{"compound": "ferroelectric orthorhombic HfO₂", "system": "substitutional F impurity at the O site paired with a substitutional Ti impurity at the Hf site, charge 0, spin 1/2, on the O site with 3 Hf at a mean 2.10 Å, about C1 symmetry, nucleus: F with 1 Ti at 2.15 Å and 2 Hf at 2.26 to 2.27 Å, part of the defect, 2.15 Å from the atom with the most spin", "method": "DFT-HSE06", "remark": "the electron may be partly the host's own", "integrated spin magnetization in the atom's Voronoi volume [electrons]": 0.015, "p-orbital spin population in the atom's PAW sphere [electrons]": 0.001}